[LAK on r2SCAN geometries] amorphous oxide of Ga and Zn in the atomic ratio 1:1, O atom (bonded to 1 Ga and 3 Zn; 3.17 Å from the defect) at an O vacancy holding two H (charge 0; as two H on metals; the missing O was bonded to 1 Ga and 2 Zn; nearest metals Ga at 1.8 Å, Zn at 2.0 Å, Zn at 2.1 Å, Zn at 2.8 Å and Zn at 3.7 Å) (remark: such values missed their lab check; a learned potential made the glass): oxygen-17 quadrupolar coupling C_Q = -2.57 MHz
[HSE06] O2_i molecule in a-In-Ga-Zn-O at an In:Ga:Zn atomic ratio of 1:1:2, site-averaged next to voids, Fermi level at Ec, reference state: gaseous O2 (remark: a learned potential made the glass; not checked against measurements, and a related check on crystals missed; without dispersion): E_form, charge state -1 = 0.35 eV, E_form, charge state -2 = -0.20 eV
[PBEsol] (101) surface of α-cristobalite SiO2 with 4.9 Q³ silanols/nm², band of the O-H stretch of hydrogen-bonded OH bonded to Si (one mode per cell) at the reacting site after the step O-HfI3* + NH3 → O-HfI2(NH2)* + HI (earlier: HfI4 binds at O-H and loses I as HI), simulation cell of 1.6 nm² (remark: another conformer than in r2SCAN+rVV10; the product may have lower forms): average length of the stretching bonds = 1.022 angstrom
[rev-vdW-DF2] hydroxylated monoclinic ZrO2(001), with 7.5 bridging OH per nm², band of the antisymmetric Zr-O stretch of OH bonded to two Zr (2 modes per cell) at the reacting site after the step O-H* + HfCl4 → O-HfCl3* + HCl, 1.1 nm² cell (remark: such values missed their lab check in r2SCAN+rVV10; the product may have lower forms; less sure, as it couples to atoms that were held): harmonic freq. (intensity-weighted avg.) = 523 cm⁻¹
[r2SCAN with semicore states] amorphous oxide of In and Ga in the atomic ratio 1:1, In atom (bonded to 6 O at 2.05 to 2.44 Å), non-defective cell, melt-quench realization 6 (remark: such values missed their lab check, which had only other elements; a learned potential made the glass): ¹¹⁵In nuclear quadrupole coupling constant (C_Q) = 358 MHz
[r2SCAN] Si [Fd-3m], interstitial He at the perfect screw dislocation, Burgers vector 1/2⟨110⟩, line along ⟨110⟩, core structure: glide set, reconstructed with a double period, one defect per 15.4 Å of line: dNN(He), bulk, q = 0 = 2.40 angstrom, Lowdin charge of He, bulk defect in charge state 0 = 0.06 e, V_rel in bulk (charge state 0) = 4.4 Å3
[r2SCAN-D4//ωB97X-D3(BJ)] the gas-phase dissociation MnCp(C2Me2)(CO) → Mn(C2Me2)(CO) + Cp, C2Me2: 2-butyne (remark: not checked against measurements; a ground state's spin is unsure): BDE(0 K) = 3.45 eV
[r2SCAN+rVV10] Pca2₁ HfO2 with 6.25% Na on cation sites, compensated by vacancies on 4.69% of O sites, zero stress, single Hf30Na2O61 SQS, homogeneous polarization switching via the tetragonal phase (remark: not checked against measurements; the path passes a structure below both polar states; the tetragonal structure is distorted): ferroelectric switching energy barrier = 15.3 meV per formula unit
[ωB97X-D3(BJ)] oxidative addition Ru(CO)4(g) + H2S(g) → RuH(SH)(CO)4(g): Hirshfeld charge of the ruthenium atom in the product = 0.23 e
[HSE06] Ga1 In1 O4 Zn1 [P2/m], Hf_In-Li_Zn pair, Ga and Zn ordered in rows, charge +1, spin 1/2, on the In site with 6 O at a mean 2.19 Å, about C1 symmetry, nucleus: Hf with 7 O at 2.05 to 2.36 Å, part of the defect, 4.34 Å from the atom with the most spin (remark: the isotropic part lacks core polarization): ¹⁷⁷Hf A-tensor eigenvalue of smallest magnitude = -0.34 MHz, ¹⁷⁷Hf A-tensor eigenvalue of intermediate magnitude = -0.71 MHz, hafnium-177 hyperfine interaction tensor eigenvalue farthest from zero = -0.72 MHz
[PBEsol] Ruddlesden-Popper Ba4Ti3O10, (001) film at -2% biaxial strain, space group Fmm2, the ideal Ruddlesden-Popper cell's axes a ≤ b (remark: not checked against measurements): unit-cell edge length a = 3.919 angstrom, lattice constant b = 3.919 angstrom, lattice parameter c = 29.430 angstrom, volume per formula unit = 225.95 Å3, ⟨B–X–B⟩ angle (B = octahedral cation, X = bridging anion) = 178.8 °
[rev-vdW-DF2//r2SCAN+rVV10] fluorinated hexagonal wurtzite (P6_3mc) ZnO(10-10) with 11.9 F/nm², ligand transfer F* + Al(NMe2)3 → NMe2* + AlF(NMe2)2, which hands NMe2 to a top Zn atom (originally bonded to 4 F and 1 O), cell area 1.34 nm² (remark: not checked against measurements; its electronic state is in doubt; the surface is metastable, as it has a lower form): energy of the most stable bound state found, relative to the separated reactants = -3.03 eV, reaction energy from the most strongly bound state found to the separated products = 1.90 eV
[rev-vdW-DF2] BCl3 adsorbed on bare Au(111), coverage 0.86 per nm², intact (remark: the same calculation in r2SCAN+rVV10 missed its lab check; the real surface's reconstruction is left out): E_ads (negative for stable adsorption) = -0.38 eV
[transition-state theory with Eckart tunneling on PW6B95-D3(BJ)//ωB97X-D3(BJ)] gas-phase protolysis RhCp(CO)2 + CH3C(O)OH → Rh(CH3C(O)O)(CO)2 + CpH (remark: the same calculation in ωB97M-V missed its lab check on rates; part of the path wasn't followed, so the barrier may be higher): log10 of the bimolecular rate constant in cm³/(molecule·s) at 100 °C (high-pressure limit) = -28.8, log10 of the bimolecular rate constant in cm³/(molecule·s) at 200 °C (high-pressure limit) = -26.0, log10 of the bimolecular rate constant in cm³/(molecule·s) at 300 °C (high-pressure limit) = -24.2, log10 of the bimolecular rate constant in cm³/(molecule·s) at 400 °C (high-pressure limit) = -22.8
[r2SCAN] interstitial O near the interface of amorphous HfO2 on amorphous InGaZnO4, 0.0 Å into the amorphous HfO2 from interface 1, bonded to 2 O at charge +2, bonded to 1 Ga + 1 Hf + 1 Zn at charge -2, Fermi level at the VBM of amorphous InGaZnO4, against O2 molecules (remark: one site in one model; includes a wider rearrangement of the stack; the defect moves or rebonds away from this site; not checked against measurements): E_form(q = 0) = 0.37 eV, E_form(q = -1) = 2.33 eV
[optB88-vdW//rev-vdW-DF2] reaction Zr(cyclo[C(CH2)CHCHCHCH])(CH3O)(MeCp)(CH3)* → Zr(CH3O)(MeCp)(CH3)* + cyclo[C(CH2)CHCHCHCH]* on Al-terminated D023-ZrAl3(110) (remark: the same calculation in rev-vdW-DF2 missed its lab check; the saddle is mainly another motion than the bond's breaking): activation barrier relative to the adsorbed reactant = 1.27 eV